## KNaCdSnS4 (I-4), Au substituting for Cd, 1 in 4
HSE06 results
remark: doubtful
calculated width of the largest electronic gap close to EF: 1.126 eV

## rhombohedral Ni₃PdSe₆ (R3), neutral missing selenium atom (site 2 of 2), 30-atom supercell
vdW-DF results
mean density of states in a window of roughly ±0.4 eV centred on EF: 0.633 states/eV per atom

## rhombohedral CuAgBa₂(11-20) surface (R3m), film thickness 9.2 Å
PBEsol results
mean density of states in a window of roughly ±0.2 eV centred on EF: 0.769 states/eV per atom

## rhombohedral NaHS(11-20) surface (R3m), film thickness 6.6 Å
HSE06 results
film thickness (nucleus to nucleus): 5.630 angstrom
minimum nearest-neighbour distance: 1.346 angstrom